Computed values

Task: estimate the r2SCAN, intrinsic part, bands filled at 300 K result for AlPa2Ge5 in P4/mmm.
Answer: intrinsic spin Hall conductivity calculated with r²SCAN -526 ħ/e S/cm and r2SCAN spin Hall conductivity with spin polarization parallel to the spin current 51 ħ/e S/cm

Q: What does phonons alone in r2SCAN, at 300 K give for Cu6YSi2 in P4/mmm (spin-orbit: if heavy)?
A: The resistivity due to phonon scattering at room temperature, calculated with the r2SCAN functional and any correction for spin-orbit interaction is 10.56 uOhm cm and the electron λ_mfp (300 K, r2SCAN, any SOC correction applied) is 11.3 nm.

Q: What does DFT (r2SCAN) give for VTa5C3 in P31m?
A: The net magnetization is 0.0 Bohr magnetons per atom.

Task: estimate the DFT (r2SCAN) result for PtPdP4 in P21/c (carriers: holes, per-atom: 0.1).
Answer: superconducting T_c at 0.1 holes/atom (r2SCAN) 6.4 K, anisotropic T_c at a doping of 0.1 holes per atom (r2SCAN) 6.9 K, electron-phonon coupling strength calculated with r2SCAN at a hole concentration of 0.1 per atom 0.59 and logarithmic average phonon frequency ω_log at 0.1 holes per atom in r2SCAN 28.3 meV

Task: estimate the DFT (r2SCAN) result for a (001)-oriented surface of WTa2MgDy2N6 in Cmcm.
Answer: WF 2.9 eV

Q: What does BSE on r2SCAN give for Ga2OCl4 in P-1 (element: O)?
A: The energy of the first O K-edge peak below the conduction band minimum (BSE) is 0.8 eV and the oxygen K-edge XANES linear dichroic signal is 5.04 Mb.

Q: What does hybrid DFT (HSE06) give for Al3Zn2SiAsTe7 in Pm?
A: The calculated min. direct gap is 1.87 eV, the crystallographic density D_x is 4.80 g/cm3 and the formation energy with respect to competing phases is 57 meV per atom.

Q: What does DFT (r2SCAN) give for GeSiP2H2 in Cm?
A: The bulk elastic modulus is 20 GPa.